DFT results

Q: What does ωB97M-V//ωB97X-D3(BJ) give for SeF6 → SeF5 + F (gas phase) (remark: not checked against measurements)?
A: The bond cleavage energy at 0 K is 3.62 eV.

Task: estimate the CCSD(T)//ωB97X-D3(BJ) result for (SiF3)2O → SiF3OSiF2 + F (gas phase) (parent molecule: hexafluorodisiloxane) (remark: not checked against measurements).
Answer: bond cleavage energy at 0 K 7.10 eV

Task: estimate the ωB97M-V//ωB97X-D3(BJ) result for the ZrCl(OH) + OH dissociation channel of the isolated ZrCl(OH)2 molecule (remark: not checked against measurements; a ground state's spin is unsure).
Answer: bond cleavage energy at 0 K 5.72 eV

Q: What does ωB97M-V//ωB97X-D3(BJ) give for NbO(NH2)2 → Nb(NH2)2 + O (gas phase) (remark: not checked against measurements)?
A: The bond cleavage energy at 0 K is 7.73 eV.

Task: estimate the ωB97M-V//ωB97X-D3(BJ) result for the gas-phase dissociation PH2(NHMe) → PH2 + NHMe (remark: not checked against measurements).
Answer: bond cleavage energy at 0 K 3.09 eV

Q: What does CCSD(T)//ωB97X-D3(BJ) give for MoF4Cl → MoF4 + Cl (gas phase) (remark: not checked against measurements; some of this molecule's thresholds have a large triples correction)?
A: The bond cleavage energy at 0 K is 2.65 eV.

Q: What does PBE0-D3(BJ)//ωB97X-D3(BJ) give for the gas-phase dissociation CoCp(PH3) → CoCp + PH3 (remark: not checked against measurements)?
A: The bond cleavage energy at 0 K is 1.61 eV.

Q: What does CCSD(T)//ωB97X-D3(BJ) give for SnFCl → SnF + Cl (gas phase) (remark: not checked against measurements)?
A: The bond cleavage energy at 0 K is 4.02 eV.